DFT results

| crystal | case | theory | remark | result |
|---|---|---|---|---|
| H-atom loss on electron ionization of gaseous SiHFCl (products: SiFCl⁺ + H + 2 e⁻) | - | ωB97M-V//ωB97X-D3(BJ) | not checked against measurements | 0 K thermochemical limit for the reaction 11.83 eV |
| two-atom system of uncharged Ir and Bi in free space | lowest-energy state found, with respect to the isolated atoms | scalar-relativistic ωB97M-V | not checked against measurements | interaction energy at a separation of 0.45 Å 8283.5 eV; interaction energy at a separation of 0.5 Å 5762.9 eV; interaction energy at a separation of 0.6 Å 3029.6 eV; interaction energy at a separation of 0.7 Å 1711.6 eV; interaction energy at a separation of 0.8 Å 1008.6 eV; interaction energy at a separation of 0.9 Å 615.5 eV |
| α-PbO₂-type (TiO₂)_16 cell with Be occupying 1 and Ta occupying 2 of the Ti positions | stress-free P1 structure, lowest-energy arrangement identified | r²SCAN+rVV10 | not checked against measurements; the α-PbO2-type cell is partly reconstructed; the α-PbO2-type cell's phonons weren't tested | smallest lattice constant 4.558 Å; middle lattice parameter 4.895 Å; length of the longest cell axis 5.533 Å; V/f.u. 30.86 Å³; largest atomic shift from an ideal position 1.25 Å |
| amorphous In-Ga-Zn oxide (In:Ga:Zn = 5:1:3) | O atom (bonded to 3 In and 1 Zn; 2.96 Å from the defect) at interstitial H (charge -1; as H on metal; nearest metals Zn at 1.7 Å, In at 1.9 Å, In at 2.9 Å, Zn at 3.1 Å and In at 3.5 Å) | HSE06 on r²SCAN geometries | such values missed their lab check; a learned potential made the glass; usually not the lowest form at this charge; includes a lasting rearrangement of the glass | ¹⁷O quadrupole coupling constant (C_Q) 1.74 MHz |